Calculated properties

## the reaction CH3C(O)NC* + O* → CH2C(O)NC* + OH* on Ni(111)
RPBE//rev-vdW-DF2 results
remark: not checked against measurements
reaction energy at infinite separation of the adsorbed species: 1.43 eV

## reaction SiF* + H* → HF* + Si* on Si-terminated C49-TiSi2(021) (axes a < c < b)
optB88-vdW//rev-vdW-DF2 results
remark: not checked against measurements
reaction energy at infinite separation of the adsorbed species: 1.67 eV